Computed values

| formula | symmetry | case | measured | functional | remark | average electron effective mass [m_e] |
|---|---|---|---|---|---|---|
| orthorhombic ordered Ba0.5Ca0.5ZrO3 | No. 38 | - | - | PBE | - | 0.77 |
| monoclinic ordered MgSn0.5Ge0.5N2 | No. 7 | +2% biaxial strain in the (001) plane | - | PBE | - | 0.20 |
| hexagonal SnMoS4 | No. 187 | - | - | r2SCAN+D3(BJ) | doubtful: the gap is so narrow that the bands may be inverted | 0.55 |
| monoclinic LuY2LaO6 | No. 6 | +4.5% shear strain between [001] and [010] | - | PBEsol | - | 1.13 |
| hexagonal silicon carbide (SiC) | No. 194 | - | SiC (phase not stated): electron mass = 0.6 m_e | rev-vdW-DF2 | - | 0.17 |
| tetragonal NbAlPb2O6 | No. 123 | - | - | PBE | doubtful | 0.42 |
| monoclinic NbTaO5 | No. 10 | +2.25% biaxial strain in the (001) plane | - | GLLB-SC | - | 1.59 |
| BAlN2 | C2 | - | - | PBEsol | - | 0.89 |
| GeSi3O8 | P3 | +1.6% uniaxial strain along [0001], other dimensions held | - | PBE+D3(BJ) | - | 0.62 |
| Pb2HfZrO6 | Pmm2 | on the lattice of Pb2HfTiO6 | - | PBE | - | 0.32 |
| monoclinic ordered In0.6Ga0.4N | No. 8 | - | - | LDA | doubtful: the gap is so narrow that the bands may be inverted | 0.04 |
| LaYGa2O6 | P4/mmm | - | - | PBEsol | - | 0.52 |
| orthorhombic zirconium dioxide (ZrO2) | No. 60 | - | - | PW91 | - | 1.45 |
| rhombohedral InBN2 | No. 160 | at 5 GPa | - | AM05 | - | 0.18 |
| tetragonal Hf2PbBaO6 | No. 123 | - | - | MS2 | - | 0.77 |
| triclinic H2SeO3 | No. 1 | - | - | PBEsol+D3(BJ) | - | 1.03 |
| MgZnSi2O6 | Cm | +2% uniaxial strain along [010] | - | optB88-vdW | - | 0.39 |
| monoclinic ordered PbS0.5Se0.25Te0.25 | No. 6 | +1.5% biaxial strain in the (100) plane | - | rev-vdW-DF2 | doubtful: the gap is so narrow that the bands may be inverted | 0.34 |
| NaNbO3 | Pm-3m | - | - | PBE | doubtful | 0.40 |
| monoclinic ordered Zn0.5Cd0.5WO4 | No. 3 | -0.8% uniaxial strain along [100] | - | PBE | doubtful | 1.72 |
| tetragonal ordered GaP0.8As0.2 | No. 119 | - | - | PBE | - | 0.08 |
| orthorhombic Ba3B2As4 | No. 19 | at 8 GPa | - | r2SCAN | - | 0.42 |
| monoclinic VTaO5 | No. 11 | at 6 GPa | - | r2SCAN+rVV10 | doubtful | 5.12 |
| zinc-blende Si0.5Ge0.5 | - | +0.75% biaxial strain in the (001) plane | - | PBEsol | doubtful: the result may have an error that comes from the set-up or the analysis | 0.28 |
| rhombohedral AlInO3 | No. 161 | - | - | PBE | - | 0.27 |
| trigonal ordered W0.5Mo0.5Se1.75Te0.25 | No. 156 | -3% biaxial strain in the (0001) plane | - | GFN1-xTB (tight binding) | - | 0.64 |
| tetragonal InScYN3 | No. 107 | - | - | PBEsol | - | 0.27 |
| trigonal titanium orthosilicate (TiSiO4) | No. 164 | on the lattice of GeSiO4 | - | PBE | - | 1.16 |
| AgP2 | P21/c | -1% biaxial strain in the (001) plane | - | PBEsol+D3 | doubtful: the k-points may have missed a band edge, or a crossing of bands | 0.47 |
| rhombohedral ordered MoS1.5Se0.5 | No. 160 | - | - | PBE+D3(BJ) | doubtful | 0.61 |
| tetragonal AuNa2KO2 | No. 107 | - | - | PBEsol | doubtful | 1.02 |
| monoclinic ordered In0.5Ga0.25Al0.25N | No. 6 | - | - | GLLB-SC | - | 0.15 |